First-principles data

compound; space group; system; method; remark; result
hcp Co; P63/mmc, #194; Co vacancy complexed with Ru on a lattice site (V(Co)–Ru(Co)), in the most stable geometry along its diffusion pathway; DFT (PBEsol); -; "solute local moment 0.3 μB; difference in total spin moment between the defective and perfect supercells, M(defect) − M(perfect) -3.5 μB"
clean TiN(100); -; "reaction [C5H9O2]* + Ru(EtCp)2 → EtCp* + [C5H9O2]Ru(EtCp)* (Ru(EtCp)2 = bis(ethylcyclopentadienyl)ruthenium) at a full inhibitor layer of pivalic acid (bound by tBuCOOH → C5H9O2* + ½ H2; 3.9 per nm²), slab cell with a surface area of 1.78 nm²"; rev-vdW-DF2//r2SCAN+rVV10; "not checked against measurements; from a constrained structure, not a true saddle; its electronic state is in doubt; the reference layer relaxed to a lower form"; activation barrier from the adsorbed state 10.50 eV
hydrogenated amorphous silicon nitride (SiN:H) with 20% H (modelled as Si44N62H26); -; one H2O molecule, at one cell's bottleneck, centred 0.76 Å from the nearest atom of the undisturbed glass, closest contact H to H 1.76 Å, at the transition state; r2SCAN+rVV10; "the glass is a bond-switching model; for the intact gas, which may also react with the glass; the gas reacts beyond the saddle"; "highest harmonic vibrational wavenumber of the guest in the rigid glass 3690 cm-1; 2nd highest guest harmonic frequency in the frozen-host approximation 3520 cm-1; 3rd highest harmonic vibrational wavenumber of the guest in the rigid glass 1600 cm-1; 4th highest harmonic vibrational wavenumber of the guest in the rigid glass 790 cm-1; 5th highest harmonic vibrational wavenumber of the guest in the rigid glass 720 cm-1; 6th highest harmonic vibrational wavenumber of the guest in the rigid glass 440 cm-1"
production of SiH3O⁻ plus SiH3 by dissociative attachment of a free electron to vapor-phase (SiH3)2O; -; -; B2GP-PLYP-D3(BJ)//ωB97X-D3(BJ); not checked against measurements; 0 K thermochemical threshold energy 2.32 eV
interstitial K in amorphous ZrO2; -; charge state +1, E_F at midgap, averaged over the lowest-energy site of each cell; HSE06 on r2SCAN geometries; "not checked against measurements; a learned potential made the glass"; solution energy relative to a free potassium atom -2.20 eV
gaseous CuCp(C2H4); -; name: (cyclopentadienyl)(ethylene)copper; binary-encounter-Bethe (BEB) theory on Hartree-Fock orbitals with an ωB97M-V threshold; "not checked against measurements; Hartree-Fock's electronic state may differ from DFT's"; "Maxwellian-averaged ionization rate coefficient at an electron temperature of 2 eV 1.1e-15 m³/s; Maxwellian-averaged ionization rate coefficient at an electron temperature of 3 eV 5.9e-15 m³/s; Maxwellian-averaged ionization rate coefficient at an electron temperature of 5 eV 2.8e-14 m³/s; Maxwellian-averaged ionization rate coefficient at an electron temperature of 10 eV 1.2e-13 m³/s"
CH3 on Al-terminated theta-phase CuAl2(001) with a preadsorbed oxygen density of 10.9 × 10¹⁴ atoms/cm²; -; lateral cell area: 1.46 nm²; optB88-vdW//rev-vdW-DF2; "the same calculation in rev-vdW-DF2 missed its lab check on clean surfaces; the surface itself rearranges; an adsorbed state may be short-lived; the layer has a lower arrangement that the search missed; may include a further rebuilding of the surface"; "binding energy to the surface (negative if bound) -2.84 eV; weakening of adsorption relative to the clean surface (positive if weaker) -0.54 eV"
oxygen vacancy in low-density amorphous InGaZnO4 (5.24 g/cm³); -; structure 8, 168 atoms per cell; DD-PBE0 + transition-state theory with r2SCAN prefactors; "a learned potential made the glass; not checked against measurements"; "log10(D [cm²/s]) (q = +2, T = 100 °C) -24.3; log10(D [cm²/s]) (q = +2, T = 200 °C) -19.4; log10(D [cm²/s]) (q = +2, T = 300 °C) -16.2; log10(D [cm²/s]) (q = +2, T = 400 °C) -14.0"
breaking of the V-O bond in a cluster model of V2O5, VO(OH)2-OVO(OH)2, on reaction with OH⁻ in the aqueous phase; -; 3 more waters included explicitly, 1 mol dm⁻³ etchant, proceeds by hydrolysis; ωB97M-V/C-PCM//B3LYP-D4; "this method missed its lab check; the metal has fewer neighbors than in many solids, so may react far more easily than its film; the metal may hold too few waters; ωB97M-V's barriers on metals are below measured ones; forms with a further bridge, which can be much lower, were left out"; "overall free-energy barrier ΔG‡ (25 °C, largest climb from the reactants or any earlier minimum) 35.5 kJ mol⁻¹; log10 of the pseudo-first-order Eyring rate constant per bond in s⁻¹ at 25 °C and 1 mol/L etchant 6.6"
the aqueous equilibrium [Mn(OH)3(H2O)2]⁻ ⇌ [Mn(OH)4]²⁻ + H2O + H⁺; -; -; PBE0-D3(BJ)/SMD//B3LYP-D4 with 12 explicit outer waters; "the same calculation in ωB97M-V/SMD missed its lab check; the method's mean absolute error on like measurements is 2.2 log units"; acid ionization constant (pK_a) at 25 °C 11.3
layered hexagonal (held flat) GaN with Y on 8.33% of the cation sites; -; clamped to the wurtzite phase's (0001) plane at +1% biaxial strain, one quasi-random Ga44Y4N48 cell; DFT (PBEsol); not checked against measurements; energy relative to the wurtzite film 436.2 meV per formula unit
InAs (F-43m) at 6.25% P occupancy of the As site (1.1×10²¹ P atoms per cm³); -; ordered neutral dopants, r2SCAN+rVV10 lattice parameters of the pristine host, spin-orbit coupling neglected; LAK on r2SCAN geometries; not checked against measurements; number of free carriers per dopant atom in the host bands 0.00
amorphous In-Ga-Zn oxide (In:Ga:Zn = 1:1:2); -; "H that isn't a hydroxyl's at interstitial H (charge 0; with a neutral H atom or a hole on O)"; LAK on r2SCAN geometries; "a learned potential made the glass; such forms are almost never the stable ones; some sites aren't minima in HSE06; most sites ionize in HSE06"; "mean ¹H Fermi contact hyperfine coupling across 10 sites 747 MHz; minimum isotropic ¹H HFCC across 10 sites 231 MHz; max. a_iso(¹H) over 10 sites 1081 MHz; site-to-site variation in the isotropic ¹H hyperfine coupling (1σ, 10 sites) 240 MHz; isotropic ¹H hyperfine coupling (mean over the 3 sites where it's bonded to 1 Zn) 1006 MHz; isotropic ¹H hyperfine coupling (mean over the 4 sites where it's bonded to 2 Zn) 688 MHz"
elementary step CH2CHC(CCH)CHC* + * → CHCHC(CCH)CHC* + H* on Ru(10-15); -; -; harmonic transition-state theory on RPBE//rev-vdW-DF2; -; "200 °C forward rate constant, log10(k/s⁻¹) 7.9; 300 °C forward rate constant, log10(k/s⁻¹) 8.8; 400 °C forward rate constant, log10(k/s⁻¹) 9.4; log10 of the reverse rate coefficient in s⁻¹ per surface site at 300 °C, for unit coverages of the reacting species 7.5"
methylated a-SiO2 representing SiOCH, with surface densities of 2.8 nm⁻² for Si-CH3 and 1.4 nm⁻² for OH; -; "RuO4 adsorbed on a full inhibitor layer of butyltrihydroxysilane (bound by Si(nBu)(OH)3 → SiC4H11O3* + H*; 2.8 per nm²), A = 1.45 nm², P = 10 Pa"; transition-state theory on HSE06-D3(BJ)//r2SCAN+rVV10; "not checked against measurements; one patch of a glass that a learned potential made; the slab may have a lower form; with estimated vibrations"; log₁₀ of the equilibrium fractional surface coverage of the undissociated molecule at 250 °C, reactions excluded -7.4
a-In–Ga–Zn–O with cation ratio In:Ga:Zn = 1:2:1; -; "O atom (neighbours Ga at 1.96 Å (which has 5 O), In at 2.07 Å (5 O), In at 2.12 Å (6 O); 3.97 Å from the defect) at an O vacancy (charge 0; the missing O was bonded to 2 Ga and 1 Zn; nearest metals Zn at 1.6 Å, Ga at 1.6 Å, Ga at 1.6 Å, Ga at 3.1 Å and Ga at 3.3 Å), broadened by 1 eV, energy scale aligned to the experimental peak of ZnO"; r2SCAN with half a core hole; "such values missed their lab check; a learned potential made the glass"; "E_onset (O K-edge, σ = 0.25 Mb) 530.49 eV; O K-edge XAS intensity-weighted average energy (IWAE, 528–548 eV) 538.64 eV; O K-edge XAS peak position (1st of 4 peaks) 533.8 eV; O K-edge NEXAFS peak energy (2nd peak out of 4) 535.8 eV; O K-edge photoabsorption peak location (no. 3 of 4) 541.2 eV; O K-edge XANES peak energy (peak 4 of 4) 545.7 eV"
gaseous BH2(NMe3)⁺; -; singlet, cation of: dihydrido(trimethylamine)boron; ωB97X-D3(BJ); -; "B–H distance (center to ligand) 1.187 Å; internuclear separation R(B–N) 1.526 Å; angle H-B-H 127 °; H–B–N interatomic angle 117 °"
the product complex of the gas-phase abstraction MoBr4 + CH3 → MoBr3 + CH3Br; -; quartet; ωB97M-V//ωB97X-D3(BJ); not checked against measurements; ΔH(298 K) relative to separated reactants -67.7 kJ mol⁻¹
the reaction BH* → B* + H* on Mo(321); -; -; rev-vdW-DF2; this method missed its lab check; energy barrier for the surface reaction from the adsorbed initial state 0.39 eV
hexagonal B2 Zr1; P6/mmm, #191; γ-line for a rigid shift of 1/3[11-20] on the (0001) plane, slip between atomic layers separated by 1.78 Å; DFT (r2SCAN); not checked against measurements; "unstable stacking fault energy γ_usf with in-plane relaxation also allowed 2971 mJ/m²; normalised shear displacement at the peak of the γ-line, relaxed laterally and along the normal 0.38"
tetragonal Si2 W1; I4/mmm, #139; -; r2SCAN + defect scattering theory; "not checked against measurements; this defect holds the excess only below a site fraction of about 2e-04 at 400 °C; only the initial slope, as a whole at.% may add far less; may not be converged with the cell's size"; off-stoichiometry residual resistivity coefficient per at.% W excess, for W-rich material with V_Si vacancies at low defect concentration 414 μΩ-cm
ZnI2 → ZnI + I (gas phase); -; -; r2SCAN-D4//ωB97X-D3(BJ); not checked against measurements; BDE at 0 K 3.17 eV
3C-SiC; F-43m, #216; C-site Pd (Pd(C)), q = +2, defect density 1×10²⁰ cm⁻³, without phonon-carrier scattering; r2SCAN + T-matrix and Boltzmann transport; "this method missed its lab check on dopants that give free carriers; the defect's scattering is probably a little low"; "mode-averaged phonon-defect scattering rate at ν = 2 THz 5.4 ns⁻¹; mode-averaged phonon-defect scattering rate at ν = 3 THz 160 ns⁻¹; mode-averaged phonon-defect scattering rate at ν = 4 THz 18 ns⁻¹; mode-averaged phonon-defect scattering rate at ν = 6 THz 32 ns⁻¹; mode-averaged phonon-defect scattering rate at ν = 8 THz 96 ns⁻¹; mode-averaged phonon-defect scattering rate at ν = 12 THz 120 ns⁻¹"
Al(C2H5)F2 on Al-terminated Al3Ti(110); -; -; detailed balance with unit sticking on optB88-vdW//rev-vdW-DF2; the same calculation in rev-vdW-DF2 missed its lab check on binding energies; "base-10 logarithm of the desorption rate constant in s⁻¹ at 200 °C -2.2; base-10 logarithm of the desorption rate constant in s⁻¹ at 300 °C 1.2; base-10 logarithm of the desorption rate constant in s⁻¹ at 400 °C 3.7"
amorphous SiOₓ with x = 1.5 (modelled as Si44O66); -; reaction Si-O + HF → Si-F + H-O of one molecule with one Si-O bond, at one 1.63 Å bond picked as typical, with the attacked Si bonded to 3 O and 1 Si, and the leaving O to 2 Si at an angle of 137° to the bond, at the transition state; r2SCAN+rVV10; the glass is a bond-switching model; "net atomic charge on the attacked Si (Bader) 2.29 e; AIM charge on the departing oxygen atom -1.55 e; Bader charge on the F atom of the molecule -0.83 e; Bader charge of the transferred hydrogen 0.69 e"
interstitial Na atom in organosilicate glass (SiCOH) with 25% CH2 bridges; -; charge state q = 0, lowest-energy site per supercell, averaged over supercells; r2SCAN+rVV10 on r2SCAN geometries; "not checked against measurements; the glass is a bond-switching model; charge or spin leaves the guest in some cells"; "solution energy referenced to bulk Na 0.62 eV; solution energy relative to a free sodium atom -0.51 eV"
a-In–Ga–Zn–O with cation ratio In:Ga:Zn = 1:4:1; -; "O atom (bonded to 1 In and 3 Ga; 3.99 Å from the defect) at an O vacancy (charge 0; the missing O was bonded to 3 Ga; nearest metals Ga at 1.4 Å, Ga at 1.6 Å, Ga at 2.1 Å, Ga at 2.8 Å and Ga at 3.4 Å)"; DFT (r2SCAN); "not checked against measurements; a learned potential made the glass; with the core hole its sign may differ"; "initial-state contribution to the O 1s binding energy shift from the average over O atoms in the defect-free film 0.31 eV; initial-state contribution to the O 1s binding energy shift, referenced to the same atom with no defect present 0.20 eV"
substrate-free HfO2 film 5 cation layers thick, cut parallel to the (010) plane of the non-polar Pbcn crystal; -; Miller indices referred to a 4.9 × 5.7 × 5.2 Å cell, clean surface; r2SCAN+rVV10; not checked against measurements; "average net cation charge from Bader analysis in cation layer 1 from the surface, mean of both surfaces 2.59 e; average net cation charge from Bader analysis in cation layer 2 from the surface, mean of both surfaces 2.66 e; average net cation charge from Bader analysis in cation layer 3 from the surface, mean of both surfaces 2.66 e"
the aqueous cleavage of the Si-Si bond of SiF-Si across the dimer of a nine-atom cage cut from Si(100) and capped with H (a cluster model of silicon) by HF2⁻; -; 3 further explicit waters, etchant at 1 mol/L, associative path; r2SCAN-D4/SMD//B3LYP-D4; "this method missed its lab check; the change with temperature is unreliable"; log10 of the pseudo-first-order Eyring rate constant per bond in s⁻¹ at 80 °C and 1 mol/L etchant 4.4
hydroxylated ZrO2(-111) in the monoclinic phase, with 4.5 bridging OH/nm²; -; reaction O-H* + Hf(MeCp)2Me2 → O-Hf(MeCp)Me2* + MeCpH (Hf(MeCp)2Me2 = dimethylbis(methylcyclopentadienyl)hafnium), slab cell with a surface area of 1.33 nm²; optB88-vdW//r2SCAN+rVV10; not checked against measurements; "reaction energy with the products still adsorbed, referenced to the separated reactants -1.59 eV; reaction energy between isolated reactants and isolated products -0.74 eV; reaction energy from the separated reactants to the separated products, with the surface annealed -1.11 eV; ΔE_des (gaseous product) 0.85 eV"
the gas-phase abstraction HfI4 + H → HfI3 + HI; -; -; ωB97X-D3(BJ); -; "d(Hf-I) for the reacting bond of reactant 1 2.64 Å; MBO(Hf–I) for the reacting bond in the first reactant 1.26; Hirshfeld atomic charge on hafnium in reactant 1 0.39 e"
interstitial Ta in amorphous Cu50Ta50; -; inserted into the largest voids, then relaxed, average over sites; RPBE on r2SCAN geometries; "not checked against measurements; a learned potential made the glass; other atoms move most in some hops"; saddle-point energy of the lowest-barrier hop relative to bulk Ta 2.10 eV